Calculated properties

YTiNbIr2 (I-4m2), (100) surface, 4.3 Å film by MS-PBEl (remark: doubtful: it includes the strain energy of another functional's geometry) => surface energy γ 1.91 J/m2
AuCuSeS3 (001) surface (P21/m), 22.9 Å thick film by HSE03+SOC (remark: doubtful: it includes the strain energy of another functional's geometry) => surface energy γ 0.15 J/m2